Q: What does HSE give for the polar Pca2₁ phase of Hf0.5Zr0.5O2 doped with N on 9.38% of anion sites and compensated by vacancies on 4.69% of O sites (cell and ions relaxed to zero stress, single Hf16Zr16O55N6 SQS cell, single-domain state, 1 along the long axis, 3 along P measured from the fluorite phase) (remark: not checked against measurements; the polar phase is strongly distorted; a more distorted form of the stress-free polar phase is lower)?
A: The d33 is -0.8 pm/V, the d31 is -0.6 pm/V, the d32 is -1.6 pm/V, the d15 is -0.3 pm/V, the d24 is 7.2 pm/V and the film piezoelectric modulus d33,f under substrate clamping, along c is -1.56 pm/V.

Task: estimate the HSE result for B_N in monoclinic Al3YN4 [Cm] (ordered alloy, substitution at a 2a site surrounded by 2 aluminum and 2 yttrium atoms, on average 1.99 Å away).
Answer: nearest-neighbour distance dNN of B (neighbour: N), charge +5 1.50 Å, Δr(B) from the lattice site, q = +5 2.85 Å, nearest-neighbour distance dNN of B (neighbour: N), charge +4 1.51 Å, Δr(B) from the lattice site, q = +4 2.75 Å, nearest-neighbour distance dNN of B (neighbour: N), charge +2 1.30 Å and Δr(B) from the lattice site, q = +2 2.36 Å

Q: What does HSE06 on r²SCAN geometries give for a Ga atom (bonded to 4 O at 1.79 to 1.92 Å) in low-density a-InGaZnO4 model with ρ = 5.53 g·cm⁻³ (undefected host, quenched structure no. 6) (remark: such values missed their lab check; a learned potential made the glass)?
A: The gallium-71 quadrupolar coupling C_Q is -24.6 MHz.

Task: estimate the r²SCAN+rVV10 result for monoclinic (P21/c) ZrO2 with Y on 6.25% of the cation sites, Ti on 3.12% of the cation sites and compensating vacancies on 1.56% of the O sites (stress-free, one quasi-random Zr29Y2TiO63 cell) (remark: not checked against measurements).
Answer: bulk modulus (Voigt–Reuss–Hill average) 173 GPa and arithmetic mean of the Voigt and Reuss shear moduli 88 GPa

Task: estimate the PBEsol on r²SCAN geometries result for the recoil ejection of F from the surface of copper (111) (clean starting surface, added fluorine coverage 4.6 nm⁻²) (F knocked outward at 0° to the surface normal, no atom higher, 3 F-Cu bonds to the substrate, 0.66 nm² supercell at 0 K) (remark: the same calculation in r2SCAN missed its lab check on differences between elements' cohesive energies).
Answer: vertical dissociation energy for removing a neutral fluorine atom at fixed geometry 4.30 eV

Q: What does detailed balance with unit sticking on rev-vdW-DF2 give for Co/Si-terminated CoSi(100) with adsorbed CH3C(CH3)NCCH (remark: this method missed its lab check on binding energies)?
A: The base-10 logarithm of the desorption rate constant in s⁻¹ at 200 °C is -7.6, the base-10 logarithm of the desorption rate constant in s⁻¹ at 300 °C is -2.8 and the base-10 logarithm of the desorption rate constant in s⁻¹ at 400 °C is 0.5.

Task: estimate the HSE06 on r²SCAN geometries result for a Zn atom (bonded to 5 O; to 4 O without the defect; 2.62 Å from the defect) at interstitial H (charge -1; as a hydroxyl; nearest metals Ga at 2.3 Å, Ga at 2.4 Å, Zn at 2.6 Å, Zn at 2.6 Å and Zn at 2.6 Å) in amorphous InGaZnO_x (In/Ga/Zn molar ratio 2/1/1) (remark: such values missed their lab check; a learned potential made the glass; it may ionize in a larger cell; metals trap two of the electrons, and in HSE06 such forms are almost never as stable as charge +1).
Answer: ⁶⁷Zn NQCC (C_Q) 16.1 MHz

Task: estimate the r²SCAN+rVV10 result for B-substituted anatase TiO2 with 2 B on the Ti sublattice and 1 vacancy on the O sublattice per 16 f.u. (lowest-energy configuration found, relaxed to zero stress, space group P-1) (remark: not checked against measurements).
Answer: proportion of the valence band edge derived from oxygen states 0.97 and Ti contribution to the conduction band minimum 0.97

Task: estimate the transition-state theory on HSE06-D3(BJ)//r²SCAN+rVV10 with a CCSD(T) cluster correction result for the reaction SiH4(g) → SiH3* + H* (dissociative adsorption) at the two atoms of one dimer (bare Si and bare Si) on otherwise Br-terminated Si(001)-(2×1) (2.36 nm² surface cell) (remark: r2SCAN+rVV10 missed its lab check on barriers).
Answer: base-10 logarithm of the rate constant (s⁻¹) at 800 °C, with the adsorbed state as the initial state 10.8 and base-10 logarithm of the rate constant (s⁻¹) at 1000 °C, with the adsorbed state as the initial state 11.0

Q: What does B2GP-PLYP-D3(BJ)//ωB97X-D3(BJ) give for gaseous Co(CO)3(NO) (name: tricarbonyl(nitrosyl)cobalt) (remark: not checked against measurements; spin-contaminated)?
A: The VEA is 0.19 eV.

Task: estimate the ωB97M-V/SMD//B3LYP-D4 result for the aqueous cleavage of the Ti-O bond of Ti(OH)3-OTi(OH)3 (a cluster model of TiO2) by water (3 further explicit waters, in pure water, hydrolysis) (remark: this method missed its lab check; the metal has fewer neighbors than in many solids, so may react far more easily than its film; the metal may hold too few waters; ωB97M-V's barriers on metals are below measured ones; forms with a further bridge, which can be much lower, were left out).
Answer: ΔG‡ at 25 °C (maximum rise in G from the reactants or any prior minimum) 46.4 kJ mol⁻¹ and log10(k_Eyring/s⁻¹) per bond at 25 °C in pure water 4.7

Task: estimate the ωB97M-V//ωB97X-D3(BJ) result for gaseous SiBr(NMe2) (name: bromo(dimethylamido)silicon) (remark: not checked against measurements).
Answer: vertical ionization energy 8.98 eV, adiabatic ionisation potential (AIP) 8.52 eV, EA_ad 0.33 eV and vertical detachment energy of the anion 1.19 eV

Q: What does scalar-relativistic r²SCAN give for an isolated pair of neutral Nb and Ta atoms (lowest electronic state found, classical scattering by the repulsive part of the potential, Nb striking Ta at rest, by laboratory energy) (remark: not checked against measurements)?
A: The nuclear stopping cross section at 151 eV is 316 eV Å², the nuclear stopping cross section at 454 eV is 643 eV Å², the nuclear stopping cross section at 1513 eV is 1270 eV Å² and the nuclear stopping cross section at 4540 eV is 2130 eV Å².

Task: estimate the ωB97M-V//r²SCAN+rVV10 result for the reaction Ru(tmm)(CO)3 → Ru(tmm)(CO)2* + CO (Ru(tmm)(CO)3 = tricarbonyl(trimethylenemethane)ruthenium) at a full inhibitor layer of (dimethylamino)trimethylsilane (bound by SiMe3(NMe2) + H* → SiC3H9* + C2H7N; 3.4 per nm²), less one molecule per cell, on amorphous TiO2 with 4.1 OH per nm² (1.46 nm² cell) (remark: not checked against measurements; one patch of a glass that a learned potential made).
Answer: transition-state energy referenced to the reactants at infinite separation 1.03 eV, activation barrier from the adsorbed state 1.68 eV, reaction energy with the products still adsorbed, referenced to the separated reactants 0.34 eV and reaction energy from the separated reactants to the separated products 0.60 eV

Q: What does r²SCAN+rVV10 give for the reaction Si-O + H2O → Si-OH + H-O of one molecule with one Si-O bond in glassy SiO_x at x = 1.5 (Si44O66 structural model) (at one 1.64 Å bond picked for a low transition state, with the attacked Si bonded to 3 O and 1 Si, and the leaving O to 2 Si at an angle of 141° to the bond, at the transition state) (remark: the glass is a bond-switching model)?
A: The ν_imag (rest of the glass frozen) is 679 cm⁻¹, the r(Si_attacked–O_leaving) is 2.01 Å, the Si(attacked)–O(molecule) distance is 1.79 Å, the separation between the incoming molecule's O and the transferred H is 1.14 Å and the r(leaving O···transferred H) is 1.27 Å.

Q: What does r²SCAN+rVV10 give for tricarbonyl(cycloheptatriene)molybdenum adsorbed on pristine Ru(0001) (1.01 nm² supercell) (remark: the adsorbed molecule has a nearly broken bond)?
A: The adsorption energy for molecular (undissociated) adsorption, negative if favourable is -5.19 eV.